First-principles data

HSE06 ΔSCF on r2SCAN+rVV10 geometries run on hydroxylated α-cristobalite SiO₂(101) (single silanols, 4.9 OH/nm²), N atom (in C12H30HfN3; bonded to 2 C and Hf; one of 3 alike) of the adsorbed product of the step O-H* + Hf(NEt2)4 → O-Hf(NEt2)3* + HNEt2, adsorbate coverage of 0.61 per nm² (remark: not checked against measurements; the product may have lower forms) finished: core-level N 1s binding-energy shift (relative to N bonded to 2 C and Hf in gaseous Hf(NEt2)4) = 0.27 eV
PBEsol ΔSCF on r2SCAN geometries run on wurtzite gallium mononitride (space group #186), (Ge_Ga–P_N) defect complex, charge +1, atom: N with 1 Ge at 1.88 Å and 3 Ga at 1.96 to 2.00 Å, 1.9 Å from the defect (remark: such values missed their lab check) finished: N 1s XPS chemical shift relative to the defect-free host = 0.85 eV
PBEsol ΔSCF on r2SCAN+rVV10 geometries run on bare W(110) surface, N atom (in NH; bonded to H, and to 3 W of the surface) of reacted NH2 (split into NH (on W) and H (on W)), adsorbate coverage of 0.88 per nm² (remark: not checked against measurements; other products may be lower) finished: work-function-corrected N 1s binding energy shift vs. N with 3 bonded H neighbours in NH₃ vapour (Φ of the adsorbate-free surface added) = -2.93 eV
PBEsol ΔSCF on HSE06 geometries run on Al2O3 on Al0.25Ga0.75N(0001), N atom (bonded to 1 Al at 1.91 Å and 3 Ga at 1.94 to 1.97 Å; 3.2 Å from the defect's centre; 6.1 Å into the Al0.25Ga0.75N from the interface at the N face (000-1) of Al0.25Ga0.75N) at an N vacancy (charge +1; 6.1 Å into the Al0.25Ga0.75N from the interface at the N face (000-1) of Al0.25Ga0.75N) in a stack (remark: atoms' shifts narrowly missed their lab check; one small model of the interface; the glass has partly ordered) finished: N 1s core-level shift relative to the mean binding energy inside defect-free Al₀.₂₅Ga₀.₇₅N = 0.40 eV, initial-state N 1s CLS vs. the mean line of the defect-free Al₀.₂₅Ga₀.₇₅N interior = 0.51 eV, contribution of final-state effects to the nitrogen 1s XPS peak shift from the mean position inside the Al₀.₂₅Ga₀.₇₅N without the defect = -0.11 eV
r2SCAN ΔSCF on r2SCAN+rVV10 geometries run on amorphous InGaZnO4 with 6.9 OH per nm², N atom (in C6H17N2OZr; bonded to 2 C and Zr) of the adsorbed product of the step O-Zr(NEtMe)3* + H2O → O-Zr(NEtMe)2(OH)* + HNEtMe (earlier: Zr(NEtMe)4 binds at O-H and loses NEtMe as HNEtMe), coverage 0.86 per nm² (remark: not checked against measurements; one small patch, and a learned potential made the glass; the surface is metastable, as it has a lower form; the product may have lower forms) finished: shift in nitrogen 1s binding energy from that of nitrogen bonded to 2 C and Zr in gaseous tetrakis(ethylmethylamino)zirconium = -0.07 eV, initial-state part of the N 1s shift (relative to N bonded to 2 C and Zr in gaseous Zr(NEtMe)4) = 0.68 eV, final-state (screening) part of the N 1s shift (relative to N bonded to 2 C and Zr in gaseous Zr(NEtMe)4) = -0.75 eV
PBEsol ΔSCF on r2SCAN+rVV10 geometries run on Ru(0001)-(2×2) with 0.25 ML of O in hcp sites, N atom (bonded to 2 C and Hf; one of 2 alike) of intact adsorbed Hf(NMe2)4, adsorbate coverage of 0.99 per nm² (remark: not checked against measurements) finished: binding-energy shift ΔEB of the N 1s level from that of N bound to 2 C and Hf in gaseous Hf[N(CH3)2]4 after addition of the adsorbate-free surface's work function φ = -0.07 eV
r2SCAN ΔSCF on r2SCAN+rVV10 geometries run on bare hexagonal La₂O₃(0001) surface, N atom (in C6H18HfN3; bonded to 2 C and Hf; one of 2 alike) of the adsorbed product of the step Hf(NMe2)4 → Hf(NMe2)3* + NMe2*, adsorbate coverage of 0.83 per nm² (remark: not checked against measurements; the product may have lower forms; a little less sure, as it converged slowly) finished: N 1s core-electron binding energy shift (ΔCEBE) relative to N coordinated by 2 C and one Hf in the free TDMAH molecule = -1.48 eV, core-hole screening contribution to the N 1s core-level shift with respect to N bound to 2 C and Hf in gas-phase TDMAH = -0.82 eV
r2SCAN ΔSCF on r2SCAN+rVV10 geometries run on bare Rh(111) surface, N atom (bonded to 2 C and Hf) of intact adsorbed Hf(NMe2)4, adsorbate coverage of 1.01 per nm² (remark: not checked against measurements; the hole is probably overscreened in this small cell; a charge-transfer final state, so the main line may lie higher) finished: binding-energy shift ΔEB of the N 1s level from that of N bound to 2 C and Hf in gaseous Hf[N(CH3)2]4 after addition of the adsorbate-free surface's work function φ = 0.13 eV, final-state (screening) part of the N 1s shift (relative to N bonded to 2 C and Hf in gaseous Hf(NMe2)4, after adding the adsorbate-free surface's work function) = -1.57 eV